DFT results

La2MgGeO6 (space group P21/c) was studied in r²SCAN, where its ΔH_f equals -3.1 eV per atom.
Within r²SCAN, ScRhSn2 (space group Pbam) (no spin) is found to have a ΔH_f of -0.7 eV per atom.